DFT results

With r2SCAN meta-GGA, we obtain for oxygen vacancy in amorphous In–Zn–O (In:Zn = 1:3) (realization no. 5 of the 153-atom cell, electron chemical potential at the CBM, atomic reference ½O2) (remark: a learned potential made the glass; not checked against measurements) an E_f + Em (lowest formation energy, long-range migration barrier), q = +2 of 2.84 eV. With PBEsol ΔSCF on r2SCAN+rVV10 geometries, we obtain for a Ru atom (bonded to H and 10 C) of intact adsorbed RuCp2 on (2×2) phase of fcc-site O on Ir(111) at 1/4 ML coverage (coverage = 0.98/nm2) (remark: its lab check passed, but had no case like this; partly dissociated, with a bond stretched by over 18%; its calibration, in a metal, may not carry over; less sure for a transition metal in a compound) a Ru 3d5/2 BE (vs. EF, one-point calibration to experiment) of 280.67 eV.